Calculated properties

IrO2 (iridium oxide) in P42/mnm, vanadium incorporated on the Ir sublattice, site fraction 1/8 | TM (remark: doubtful: the run may have ended in a false, metastable or unconverged electronic or spin state) | density of states within about 0.4 eV of the Fermi energy 0.510 states/eV per atom | total spin moment per cell 0.001 Bohr magnetons | largest single-site spin moment (m_max) 0.001 Bohr magnetons
As2CdLa2O2Zn in P-4m2, neutral point defect V_La, supercell of 32 atoms | PBEsol | calculated width of the largest electronic gap close to E_F 0.991 eV | calculated energy separation between the highest filled and lowest empty states 0.000 eV
B2GaLuNO5 in P1, long dopant–dopant distance | BEEF-vdW | total spin moment per cell 2 Bohr magnetons | largest single-site spin moment (m_max) 0.566 Bohr magnetons
NaRhSe2 in R-3m | PBEsol | Debye temperature from elastic wave velocities 267.6 K